Calculations on an O atom (bonded to 2 In, 1 Ga and 1 Zn; 3.34 Å from the defect) at an O vacancy (charge +2; the missing O was bonded to 1 In and 2 Ga; nearest metals In at 2.5 Å, Ga at 2.6 Å, Ga at 2.8 Å, Zn at 3.3 Å and Zn at 3.3 Å) in a-InGaZnO4 (low density, 4.75 g/cc) with r2SCAN meta-GGA (remark: such values missed their lab check; a learned potential made the glass; the sign means little, as η is near 1) yield a NQCC C_Q for ¹⁷O of 3.59 MHz and a quadrupolar asymmetry parameter ηQ of 0.93.